r2SCAN gives Ba2PdIrO6 (barium palladium iridium oxide) (Fm-3m) a magnetization M of 0.0 μ_B/atom. r2SCAN gives the Sr-Zn-Sn compound SrZn2Sn2 (P4/nmm) a magnetization M of 0.0 μ_B/atom. PBE gives ScZr2Si3 (scandium zirconium silicide) (Cmcm) a magnetization M of 0.0 μ_B/atom. r2SCAN gives LiYSiO4 (P21/c) a magnetization M of 0.0 μ_B/atom. PBE predicts that the La-Ru compound LaRu (Pm-3m) has a magnetization M of 0.0 μ_B/atom. r2SCAN predicts that FeBe3 (I4/mmm) has a magnetization M of 0.0 μ_B/atom. r2SCAN gives ordered Mg0.8Zn0.2Zr (P4/mmm) a magnetization M of 0.0 μ_B/atom. r2SCAN+U+rVV10 predicts that MnAsO4·H2O (C2/c) has a magnetization M of 0.0 μ_B/atom.